Computed values

crystal; system; theory; electron affinity [eV]
SnS; two-dimensional (2D) nanosheet, on the lattice of PbS; HSE06@PBE; 3.1